First-principles data

K3SbO4 in P-43n, -1.5% biaxial strain in the (001) plane by GGA-PBEsol => V/N 20.0 Å³/atom